Simulation summary

Be1 Ge1 N2 (Pna2₁), Ge monovacancy / r²SCAN with HSE06 band edges (remark: further charges may be stable) / (+4/+3) level relative to the valence band maximum 0.32 eV / (+4/+3) level's depth below the conduction band minimum 4.71 eV / (+3/+2) level relative to the valence band maximum 0.63 eV / (+3/+2) level's depth below the conduction band minimum 4.40 eV / (+2/+1) level relative to the valence band maximum 1.35 eV / (+2/+1) level's depth below the conduction band minimum 3.68 eV
Cu2 Rb1 S4 V1 (Ama2), vanadium-site Si, growth conditions giving the lowest defect formation energy / r²SCAN with HSE06 band edges (remark: further charges may be stable) / energy of formation for net charge 0 with the electron chemical potential at the VBM 0.73 eV / energy of formation for net charge -1 with the electron chemical potential at the VBM 1.53 eV
MoRu3 (Pmmn), (010) surface, ending in MoRu over 2 Ru / r2SCAN meta-GGA / WF 4.16 eV
sinoite (Si₂ON₂), Si-site Ga / HSE06 hybrid DFT (remark: further charges may be stable) / (+1/0) level relative to the valence band maximum 0.01 eV / (+1/0) level's depth below the conduction band minimum 6.58 eV / (0/-1) level relative to the valence band maximum 0.78 eV / (0/-1) level's depth below the conduction band minimum 5.81 eV
diamond (C), N on a lattice site next to a C self-interstitial / HSE06 hybrid DFT / (+1/0) level relative to the valence band maximum 0.72 eV / (+1/0) level's depth below the conduction band minimum 4.58 eV / (0/-1) level relative to the valence band maximum 4.02 eV / (0/-1) level's depth below the conduction band minimum 1.28 eV
Ba1 Ca2 O7 Ti2 (I4/mmm), O monovacancy, on the 4e position, fractional coordinates 0, 0, 0.3 / DD-RSH-CAM (remark: further charges may be stable; The perfect crystal gains by a distortion that a defect or a carrier set off in another calculation, so it is probably unstable at 0 K, and these numbers are for the undistorted form) / (+2/+1) level relative to the valence band maximum 4.38 eV / (+2/+1) level's depth below the conduction band minimum 0.00 eV / (+1/0) level relative to the valence band maximum 4.38 eV / (+1/0) level's depth below the conduction band minimum 0.00 eV
Ca2Al2Hf2O9 (Pbcn), Hf on Al's site / HSE06 hybrid DFT / (-2/-3) level relative to the valence band maximum 6.55 eV / (-2/-3) level's depth below the conduction band minimum 0.29 eV
ekanite (Ca₂ThSi₈O₂₀), Ca-site Li / r²SCAN with HSE06 band edges (remark: further charges may be stable) / no-phonon line energy for electron trapping by the defect in charge state 0 4.71 eV / reorganization energy for electron capture by the q = 0 defect 1.62 eV / ⟨ħω⟩ (e⁻ capture, initial q = 0) 78 meV / HR factor S, lower limit (e⁻ capture, charge state 0) 20.6 / classical nonradiative multiphonon (NMP) barrier for electron capture in charge state 0 1.48 eV / emission peak energy for radiative electron capture in charge state 0 3.10 eV
Al3 B4 La1 O12 (R32), neutral O monovacancy, 18f position, fractional coordinates 0.03, 0.22, 0.2, oxygen-rich environment / r2SCAN meta-GGA / defect formation energy 6.73 eV
Sc3GaO6 (R-3), Ni on Sc's site / HSE06 hybrid DFT / (+3/+1) level relative to the valence band maximum 0.44 eV / (+3/+1) level's depth below the conduction band minimum 5.82 eV / (+1/0) level relative to the valence band maximum 0.89 eV / (+1/0) level's depth below the conduction band minimum 5.38 eV / (0/-1) level relative to the valence band maximum 1.44 eV / (0/-1) level's depth below the conduction band minimum 4.82 eV
Pd4 Y3(112̄0) slab (R3̄), top layer Pd, then Y / r2SCAN meta-GGA / vertical relaxation of surface palladium (negative towards the centre of the slab) -0.12 angstrom
B1 H6 Li2 N1(011̄2) slab (R3̄), top layer H (out of HN), then a half-occupied layer of H, H, N (out of HN) and LiH₄ / r2SCAN meta-GGA / vertical relaxation of surface hydrogen (negative towards the centre of the slab) -0.08 angstrom
Cu1 Se7 Si1 Tb3 (P6₃), antisite Si on the Cu sublattice / r²SCAN with HSE06 band edges (remark: further charges may be stable) / number of unpaired electrons per defect of charge +2 1 / number of unpaired electrons per defect of charge +1 0.00 / number of unpaired electrons per defect of charge -1 0.00
alpha-TeO₂ (P4₁2₁2), O monovacancy / r²SCAN with HSE06 band edges (remark: further charges may be stable) / luminescence band width at 300 K for capture of an electron by the defect with charge +2 0.68 eV
perovskite CaIrO₃(010) slab, top layer CaO, then O / r2SCAN meta-GGA / WF 2.96 eV
C₄H₄N₄O₂Zn(111̄) slab (P2₁/c), top layer a half-occupied layer of O₂H₂, then N / r²SCAN+rVV10 / vertical relaxation of surface hydrogen (negative towards the centre of the slab) 0.10 angstrom / vertical relaxation of surface oxygen (negative towards the centre of the slab) -0.46 angstrom
Cu2 S4 Ti1(011) slab (Imma), top layer a half-occupied layer of Cu, then Cu and S / r2SCAN meta-GGA / WF 5.71 eV
Zn4(P2S6)3 (C2/m), (001) surface, ending in 3 S over 2 S / r²SCAN+rVV10 / vertical relaxation of surface sulfur (negative towards the centre of the slab) 0.05 angstrom
C4H3KN2O4 (C2/c), (010) surface, ending in O over C, from the bulk band edges / HSE06 hybrid DFT / CBM depth below vacuum 2.63 eV
θ-Al₂O₃, Al-site Hf next to O-site N / HSE06 hybrid DFT (remark: the host may rearrange around Hf_Al–N_O(+3)) / magnetic moment (q = +3) 1 μ_B
Hg2 Mg1 S3 (Imm2), Hg-site Li, growth conditions giving the lowest defect formation energy / r²SCAN+rVV10 with HSE06 band edges (remark: further charges may be stable) / energy of defect formation with the Fermi level at the gap centre 0.33 eV
AlₓGa₁₋ₓN (x = 0.883) (P6₃mc), random substitutional alloy / HSE06 hybrid DFT / calculated energy gap 5.25 eV
O3 Sr2 Zn1(100) slab (Pnma), top layer O, then Sr, from the bulk band edges / r2SCAN meta-GGA / ionization potential 4.97 eV
ordered GaSb₀.₇₅As₀.₂₅ (P4̄3m), H interstitial defect / DD-RSH-CAM / (+1/0) level relative to the valence band maximum 0.47 eV / (+1/0) level's depth below the conduction band minimum 0.00 eV
B1 Mn1 O4 Sr1(101) slab (Pnma), top layer O (out of SrO₃), then B, SrO₂ (out of SrO₃) and Sr, from the bulk band edges / r²SCAN+U / ionization potential 4.53 eV
ordered Cd₀.₅Zn₀.₅S (P4̄m2), S-site N / r²SCAN with HSE06 band edges / (0/-1) level relative to the valence band maximum 0.69 eV / (0/-1) level's depth below the conduction band minimum 1.85 eV
Ag1 Co1 Te4(001) slab (C2/m), top layer a half-occupied layer of Ag, then Te / r²SCAN+rVV10 / mean in-plane tensile surface stress 0.3 N/m
Ba4GeSiS8 (Pmc21), (010) surface, ending in Ba over 2 S / r²SCAN+rVV10 / vertical relaxation of surface barium (negative towards the centre of the slab) -0.17 angstrom
Al2 O7 Sb2 Sr1 (R32), Sr-site Li / r²SCAN with HSE06 band edges (remark: further charges may be stable) / number of unpaired electrons per defect of charge 0 1 / number of unpaired electrons per defect of charge -1 0.00
MgWₓMo₁₋ₓO₄ (x = 0.1) (P2/c), random substitutional alloy / HSE06 hybrid DFT / calculated energy gap 4.00 eV
Pd1 Si3 Sr1(001) slab (I4mm), top layer a half-occupied layer of Sr, then Si / r2SCAN meta-GGA / WF 2.46 eV
PbSe0.889S0.111 (Fm-3m), random alloy / r²SCAN+rVV10 / cell volume per atom 28.6 Å^3/atom